{"compound": "monoclinic ZrO2", "space_group": "P21/c", "system": "Ga on Zr's site next to a vacancy of O, charge -3, on the O site with 3 Zr at 2.05 to 2.16 Å, atom: Zr with 6 O at 2.08 to 2.24 Å and 1 Ga at 2.75 Å, 2.1 Å from the defect", "method": "r²SCAN ΔSCF", "remark": "such values missed their lab check, which had only other elements", "Zr 3d core-level binding energy shift from the defect-free crystal [eV]": -2.05, "initial-state component of the zirconium 3d XPS chemical shift, referenced to the defect-free host [eV]": -1.00, "core-hole screening component of the zirconium 3d XPS chemical shift vs. the defect-free crystal [eV]": -1.05}
{"compound": "amorphous ZrO2 film on amorphous Al2O3", "system": "Zr atom (bonded to 7 O at 2.06 to 2.28 Å; 3.3 Å from the defect's centre; 4.9 Å into the amorphous ZrO2 from the other interface) at interstitial H (charge +1; 5.1 Å into the amorphous ZrO2 from the interface) in a stack", "method": "HSE06 ΔSCF", "remark": "atoms' shifts narrowly missed their lab check; one small model of the interface; includes a wider rearrangement of the stack", "Zr 3d BE shift (reference: mean peak position inside the amorphous ZrO2, defect absent) [eV]": -0.12}